AlPS₄ [P-42c, no. 112] by GW (G0W0@PBE) -> calculated Eg^dir 4.427 eV